Calculated properties

The germanium–magnesium complex (Ge_Si–Mg_Si) in 4H-SiC (P6₃mc, hexagonal) (at the h site of Si and the k site of Si, spin moment 2 μB in charge state 0 and 1 μB in charge state -1) was studied in r2SCAN meta-GGA (remark: the pair isn't bound at some charges; such values missed their lab check), where its relaxation energy (charge 0, from the geometry of charge -1) equals 0.19 eV, its Huang Rhys factor (charge 0, from the geometry of charge -1) equals 2.5, its effective phonon energy (charge 0, along the 0/-1 configuration coordinate) equals 57 meV, its relaxation energy (charge -1, from the geometry of charge 0) equals 0.21 eV, its Huang Rhys factor (charge -1, from the geometry of charge 0) equals 2.6 and its effective phonon energy (charge -1, along the 0/-1 configuration coordinate) equals 64 meV.

Within HSE06 hybrid DFT, the hydrogen–oxygen complex (Hᵢ–Oᵢ) in monoclinic HfO₂ (P2₁/c, monoclinic) (N↑ − N↓ equivalent to 0 μB at q = +1 and 1 μB at q = 0, higher-lying local minimum at q = 0) (remark: a lower electronic state was found; one charge is never the lowest (negative U); such values missed their lab check) is found to have a relaxation energy (charge +1, from the geometry of charge 0) of 2.80 eV, a Huang Rhys factor (charge +1, from the geometry of charge 0) of 57, an effective phonon energy (charge +1, along the +1/0 configuration coordinate) of 47 meV and an effective phonon energy (charge 0, along the +1/0 configuration coordinate) of 32 meV.